Simulation summary

Q: What does PBEsol with a finer k-mesh on r2SCAN+rVV10 geometries give for the TiN/Al₀.₆₇Sc₀.₃₃N/TiN stack in short circuit ((0001)-oriented wurtzite film, Ti-terminated (111) electrodes) (8 cation planes thick, ordered alloy with zigzag chains of the rarer cation, rock-salt TiN strained to fit the film, abrupt single-domain model, with 1/3 N removed and 1/3 O added for each outermost cation at its top interface, polarized toward the top interface) (remark: not checked against measurements; the electrode is strained by up to 5.6%; includes any change in the interface's reconstruction)?
A: The energy of replacing N at the stoichiometric interface, relative to N₂ and O₂ at 0 K, uncorrected is -3.04 eV per N replaced.